DFT results

crystal  symmetry  theory  free-carrier plasma energy without interband screening [eV]  minimum unscreened ħω_p over polarizations [eV]  lowest plasmon frequency [eV]  solar absorptivity of the opaque material [%]  light transmittance τv of a 10 nm layer [%]  width of the hyperbolic region [eV]
Rh3AuGa2  #123  DFT (r2SCAN)  5.04  3.97  17.81  40  21  0.00